First-principles data

Compound; Space group; Case; Functional; Remark; Average electron effective mass [m₀]; measured
Cs2FeGaS4; C2; -3% (001) biaxial strain; DFT (LDA); doubtful; 3.10; -
ordered In0.2Ga0.8P; Imm2; -; TASK; doubtful; 0.23; -
Ge2SbScS5; P3m1; -; DFT-PBE; doubtful; 0.76; -
BiSb3Te6; -; sheet; PW91; -; 0.10; -
Hf2ZrMoO8; Amm2; -; DFT-PBE; -; 1.16; -
GeSi3C3Sn; C2; +4.5% biaxial strain in the (001) plane; optB88-vdW; -; 0.27; -
CdS; P63mc; -; DFT-PBE; -; 0.13; CdS (phase not stated): electron mass = 0.2 m_e (isotropic)
ordered Si1.5Ge1.5N4; Pm; -0.5% (001) biaxial strain; DFT-PBE; -; 0.38; -
BaSrZr2O6; P4/mmm; -; DFT (LDA); -; 0.47; -
Na3Ag3O2I2; P-4m2; -; DFT-PBEsol; -; 0.23; -
ordered Ga0.75Al0.25P; Amm2; -; DFT (LDA); doubtful; 0.39; -
tetragonal BaTiO3; P4mm; +1.6% uniaxial strain along [001], other dimensions held; DFT-r2SCAN; doubtful; 0.72; BaTiO3 (P4mm): electron mass = 6.5 m_e (n-type)
ordered AlP0.625As0.375; Pm; -; DFT-PBE; doubtful; 0.32; -
ordered Sn0.5Si0.5O2; Cmmm; -2% (001) biaxial strain; SCAN; -; 0.30; -
MgVAsO6; Cm; +0.75% uniaxial deformation along [001]; DFT-r2SCAN; doubtful; 2.93; -
SiO2; P6322; +1.5% (11-20) biaxial strain; PBE+D3; -; 0.56; SiO2 (amorphous): electron mass = 0.5 m_e (film, tunnelling effective mass, thermally grown thin oxide, Fowler-Nordheim tunnelling)